First-principles data

We ran r2SCAN+rVV10 on Mg3As2 (magnesium arsenide) (space group I4_1/acd, #142) and found that its calculated band gap is 1.69 eV. Experimentally, Mg3As2 (cubic, Ia-3) has a band gap of 2.6 eV.
When B1 O3 Rh1 (space group P6_3/m, #176) (temperature: 300, mass of: Rh, mass: 27.0) is calculated with Boltzmann equation in r2SCAN, with Rh's mass set to 27, the mean lattice thermal conductivity at 300 K by the Boltzmann equation in r2SCAN, with one element's mass changed is 49.37 W/(m K), the lattice thermal conductivity in its best direction at 300 K by the Boltzmann equation in r2SCAN, with one element's mass changed is 64.62 W/(m K), the lattice thermal conductivity in its worst direction at 300 K by the Boltzmann equation in r2SCAN, with one element's mass changed is 41.74 W/(m K), the ratio of the best direction's lattice thermal conductivity to the worst's at 300 K by the Boltzmann equation in r2SCAN, with one element's mass changed is 1.55, the mean lattice thermal conductivity with one isotope of each element at 300 K by the Boltzmann equation in r2SCAN, with one element's mass changed is 49.67 W/(m K) and the mean width of the phonons, as a share of their frequency, at 300 K by the Boltzmann equation in r2SCAN, with one element's mass changed is 0.80 %.
We ran r2SCAN on Ni2 P2 Sm1 (103) (space group I4/mmm, #139) (NSP calculation) and found that its work function is 3.80 eV.
When Mo2 O8 Sn1 W1 (space group P-1, #2) is calculated with HSE06, the calculated least direct gap is 0.64 eV.